[GGA-PBE] MoNb2Zr2C5 in R-3m, under biaxial strain of +3% in the (11-20) plane: density of states within about 0.2 eV of the Fermi energy = 0.370 states/eV per atom, elastic strain energy = 34.47 meV per atom, average in-plane stress (tensile positive) = 15.14 GPa
[r²SCAN] AlGa3P4 in Cm, under biaxial strain of -1% in the (010) plane: length of lattice vector a = 12.67 Å, length of lattice vector b = 3.880 Å, c = 6.615 Å, D_calc = 3.736 g/cm³, average nearest-neighbor distance ⟨dNN⟩ = 2.345 Å, shortest Ga–neighbor distance in the first coordination shell = 2.344 Å
[PET-OMat-S (machine-learned potential)] Pt2GeSi in Pmma, under biaxial strain of +3% in the (001) plane: elastic strain energy = 19.36 meV per atom, average in-plane stress (tensile positive) = 6.339 GPa
[r²SCAN] CaCu5-type lanthanum pentanickel, 16 GPa: density of states within about 0.2 eV of the Fermi energy = 0.633 states/eV per atom, spin polarization around the Fermi energy = -51.43 %, largest single-site spin moment (m_max) = 0.389 Bohr magnetons
[LDA] Al2GaInO6 in Cm: reciprocal of the direction-averaged inverse hole effective mass = 2.761 m_e
[r2SCAN+rVV10] BiSb3Se2Te4 in Pm (remark: doubtful: it includes the strain energy of another functional's geometry): enthalpy of formation = -0.2 eV per atom
[PBE0@PBE] Au2ClBr in I4_1md, under biaxial strain of -1.2% in the (001) plane: calculated VBM–CBM gap = 3.7 eV
[PBE+D3(BJ)] Sn2S3Se in Imm2, under biaxial strain of -0.75% in the (001) plane: elastic strain energy = 0.607 meV per atom, average in-plane stress (tensile positive) = -0.536 GPa
[GLLB-SC] Pb3GeSSe2Te, sheet, +0.75% uniaxial strain along a shortest lattice vector: conduction-band effective mass = 0.16 m_e
[GGA-PBEsol] MoRuS5 in I4mm: density of states within about 0.2 eV of the Fermi energy = 1.028 states/eV per atom
[GGA-PBE] Nb2TiCN2 in I4mm, uniaxial strain ∥ [001]: -1.6%: average volume per atom = 10 Å³/atom
[GGA-PBE] Ga2AlP3 in P3m1, +1.2% shear strain between [11-20] and [1-100]: calculated minimum direct band gap = 1.718 eV